## amorphous HfO2 surface with OH at an areal density of 6.7 nm⁻², Cl atom (in AlCl2; bonded to Al) of the adsorbed product of the step O-H* + AlCl3 → O-AlCl2* + HCl, adsorbate coverage of 0.84 per nm²
r2SCAN+rVV10 results
remark: one small patch, and a learned potential made the glass; the product may have lower forms
bond length Cl-Al: 2.12 Å
height above the adsorbate-free surface's top heavy atom: 1.9 Å